{"formula": "monoclinic HfO₂", "case": "Ta_Hf-La_Hf, charge +1, spin 1/2, about C1 symmetry, nucleus: Hf with 7 O at 2.03 to 2.28 Å, 3.89 Å from the atom with the most spin", "xc": "r²SCAN on HSE06 geometries", "net spin on the atom (in its Voronoi cell) [electrons]": 0.004}